## Zn3AgY6 (P21/m)
r2SCAN meta-GGA results
Ag-site V_zz: 7.64 ×10²¹ V/m²
EFG asymmetry parameter η at the Ag site: 0.45